Simulation summary

| Crystal | Symmetry | Case | Method | Result |
|---|---|---|---|---|
| Bi4InTe7 | P-3m1, #164 | - | HSE06+D3(BJ) | E_form -0.26 eV atom⁻¹ |
| Cu5NiPt2 | Pbam, #55 | neutral missing Ni atom (v_Ni), vs. pure elements, 32 atoms/cell | PET-OMat-S (machine-learned potential) | E_f 0.98 eV |